According to r²SCAN, NiPt4CuGa2 in P4/mmm has an electric field gradient V_zz at Pt of -11.2 ×10²¹ V/m² and an asymmetry parameter η of the Pt EFG tensor of 0.09.
At the r²SCAN level, orthorhombic NiIrB in Fdd2 shows an electric field gradient V_zz at Ir of -21.9 ×10²¹ V/m² and an asymmetry parameter η of the Ir EFG tensor of 0.56.
According to r²SCAN, BaPdPtGa2 in P4/nmm has an electric field gradient V_zz at Pt of -11.8 ×10²¹ V/m² and an asymmetry parameter η of the Pt EFG tensor of 0.00.
At the r²SCAN level, rhombohedral Ca2AuN in R-3m shows an electric field gradient V_zz at Au of 16.1 ×10²¹ V/m² and an asymmetry parameter η of the Au EFG tensor of 0.00.
At the r²SCAN level, orthorhombic AuAs2 in Pnnm shows an electric field gradient V_zz at Au of -5.68 ×10²¹ V/m², an asymmetry parameter η of the Au EFG tensor of 0.54, an absolute value of eQV_zz/h at the gold nucleus of 75.1 MHz and a highest pure quadrupole resonance frequency of gold of 39.4 MHz.
According to r²SCAN+rVV10, tetragonal Ba4CuZn in P4/mmm has an electric field gradient V_zz at Cu of 0.73 ×10²¹ V/m², an absolute value of eQV_zz/h at the copper nucleus of 3.86 MHz, a highest pure quadrupole resonance frequency of copper of 1.93 MHz, an electric field gradient V_zz at Zn of 1.00 ×10²¹ V/m², an absolute value of eQV_zz/h at the zinc nucleus of 2.95 MHz and a highest pure quadrupole resonance frequency of zinc of 0.885 MHz.
At the r²SCAN level, Zr3TcHg2 in P4/mmm shows an electric field gradient V_zz at Hg of -9.47 ×10²¹ V/m² and an asymmetry parameter η of the Hg EFG tensor of 0.16.
According to r²SCAN, MoIr2Pt in Ama2 has an electric field gradient V_zz at Pt of 1.80 ×10²¹ V/m² and an asymmetry parameter η of the Pt EFG tensor of 0.80.